DFT results

Within r²SCAN+rVV10, cubic SrO(100) covered by cubic Rh(100), fit 2 (remark: this method failed a lab check: work of separation) is found to have an interface separation energy of 1.10 J m-2.
PrRh2Si2 [I4/mmm] was studied in DFT-r2SCAN (remark: 4f moments left out), where its total magnetic moment per atom equals 0.0 μ_B/atom.
Within r²SCAN+rVV10, cubic CrN(100) covered by tetragonal SrS2(112) is found to have an interface separation energy of 1.12 J m-2, a shortest distance across the interface of 2.38 Å and an interface dipole of -0.714 eV.
Within r²SCAN+rVV10, orthorhombic Ca3Ti2O7(100) covered by cubic Mo(111) is found to have a shortest distance across the interface of 1.97 Å and an interface dipole of 2.37 eV.
Within a dielectric-dependent hybrid with spin–orbit coupling, K0.5Ag0.5NbO3/KTa0.5Sb0.5O3 on SrTiO3(001) (remark: this method failed a lab check: barrier for electrons) is found to have a CBO (KTa0.5Sb0.5O3 relative to K0.5Ag0.5NbO3) of 1.80 eV.
orthorhombic Ag3Sn(100) covered by TaN(11-20) (P-6m2) was studied in r²SCAN+rVV10, where its interface separation energy equals 2.21 J m-2, its shortest distance across the interface equals 2.86 Å and its work function of TaN minus that of Ag3Sn equals -0.209 eV.
the Hg0.25Mg0.75S0.875Te0.125/GaP0.375Sb0.625 interface (substrate: InP(110)) was studied in HSE06 with spin–orbit coupling, where its VBO (Hg0.25Mg0.75S0.875Te0.125 relative to GaP0.375Sb0.625) equals -1.52 eV, its calculated band gap of Hg0.25Mg0.75S0.875Te0.125 equals 2.18 eV and its calculated band gap of GaP0.375Sb0.625 equals 0.940 eV.
Y3MnC3 [Cmcm, no. 63] was studied in DFT-r2SCAN (remark: the crystal is unstable), where its energy liberated by reaction with solid Al equals 1.48 eV per Al atom.
Within r²SCAN+rVV10, rhombohedral ZnPtF6(01-12) covered by cubic ScPd3(111) (remark: this method failed a lab check: work of separation) is found to have an interface separation energy of 2.44 J m-2.
Within r²SCAN+rVV10 with HSE06 band edges, an orthorhombic Cu2GeTe3(101)/orthorhombic Cu2MgSiSe4(110) Schottky contact (remark: this method failed a lab check: a barrier's change between two metals on one substrate) is found to have an n-SBH of 1.07 eV and a p-SBH of 1.05 eV.
Within r²SCAN+rVV10, Pm-3m MgAg(110) on Fm-3m CaF2(111) (remark: this method failed a lab check: work of separation) is found to have an interface separation energy of 0.503 J m-2.
Within r²SCAN+rVV10, F-43m GaAs(100) on P4mm PbTiO3(100) is found to have an interface separation energy of 1.21 J m-2, a shortest distance across the interface of 1.88 Å and an interface dipole of 0.579 eV.